With r2SCAN+rVV10, we obtain for Zr4BN2 (space group Cmcm) a K0 of 202 GPa.
Calculations on Bi17 Ga1 O36 Sc6 (space group P1) with r2SCANh yield a calculated band gap Eg of 3.35 eV.
In the lab, O1 Si1 (phase not stated) shows a density of 2.1 g/cm³. With r2SCAN+rVV10, we obtain for O1 Si1 (space group P4/nmm) a volumetric mass density of 3.43 g/cc, an energy above the lowest-energy combination of other phases of 1015 meV atom⁻¹, a cohesive energy (E_coh) of 5.11 eV atom⁻¹ and an electronic density of states at the Fermi level N(EF) of 0.17 per eV per atom.
Calculations on the (0001) surface of MnPtAl (space group P63/mmc) (slab: large) with RPBE yield a N adsorption energy (RPBE) of 0.18 eV, an O adsorption energy (RPBE) of 0.53 eV and a RPBE adsorption energy difference E_ads(N) − E_ads(O) of -0.35 eV.
With HSE06, as a correction to r2SCAN+rVV10, we obtain for the (0 0 1) face of Cu2 Hg1 Si1 Te4 (space group I-42m) (remark: about 0.4 eV more on a face of like energy) an IP_HSE06 of 4.85 eV and an electron affinity χ of the lowest-energy surface calculated with HSE06 of 3.90 eV.
With r2SCAN, we obtain for Ga1 Nb3 Si1 (space group Cmmm) (remark: 51% if the elements aren't told apart) a relative area of the most exposed facet family in the Wulff construction of 26 %.
With r2SCAN, we obtain for the (1 5 0) face of Bi1 In1 S2 (space group P21/m) a surface energy of 0.16 J/m2.
With r2SCAN+rVV10, we obtain for Ag1 In1 S1 Se1 (space group I212121) an atomic volume of 25.7 A^3/atom.
With r2SCAN, we obtain for Ge1 O1 Sc1 (space group P4/nmm) a net magnetic moment μ of 0.00 μB per atom.
Calculations on the (101) surface of ZnZrNb2O8 (space group P2) with HSE06, as a correction to r2SCAN+rVV10 (remark: a learned potential puts a cut that couldn't be used 0.21 J/m² lower) yield an IP_HSE06 of 8.49 eV and an electron affinity χ calculated with HSE06 of 3.64 eV.
With r2SCAN, we obtain for an isolated Mo impurity in Hf5 N4 Sc1 (space group C2/m) an enthalpy of solution of Mo of 1.39 eV, an enthalpy of solution of Mo at saturation of 1.58 eV and a relaxation volume of the Mo solute of -5.3 Å^3.
With r2SCAN+rVV10, we obtain for Al4 Cu1 Pd2 (space group P4/mmm) a net magnetic moment μ of 0.00 μB per atom.
Calculations on an interstitial magnesium atom (Mg_i) in B3 O9 Sr3 Y1 (space group R-3) with r2SCAN (remark: for that concentration alone) yield a binding energy of an extra magnesium atom to the host lattice of -3.46 eV.
Calculations on the (123) surface of Ba3Ag11 (space group Immm) with the study of adsorption in HSE06+D4 (starting from r2SCAN's structures) yield an E_ads(S) from HSE06+D4 of -2.02 eV.
Calculations on Hg2 Mg1 Se3 (space group Cc) with HSE06 yield a calculated minimum direct band gap of 1.05 eV and a calculated E_gap with SO coupling of 0.93 eV.
With r2SCAN, we obtain for Ge1 Mg1 Zn1 (space group P4/nmm) a ΔHf of -0.12 eV atom⁻¹.